Calculated properties

formula  symmetry  case  method  remark  highest phonon wavenumber at q = 0 (without LO–TO splitting) [cm⁻¹]
C24H12  P21/c  at 3 GPa  rVV10  without LO-TO splitting  3180
YRh2B2C  I4/mmm  -  r2SCAN  without LO-TO splitting  1270
MgCr2Pd9  I4/mmm  -  PET-OMat-S (machine-learned potential)  not the ground state; without LO-TO splitting  257
InAl2C  R-3m  -  PBEsol  without LO-TO splitting  551
Pd2Ge3  P6_3/mmc  -  r2SCAN  without LO-TO splitting  219
ordered Sr0.5Ca0.5InAlTe4  P422  -  PET-MAD-S 1.6 (machine-learned potential)  without LO-TO splitting  327
Nb3Ru3Ge2Si  P31m  -  PET-OMat-S (machine-learned potential)  without LO-TO splitting  411
C6H4Br2O2Se  Pc  at 1.5 GPa  CHGNet 0.3.0+D3(BJ) (machine-learned potential)  without LO-TO splitting  3003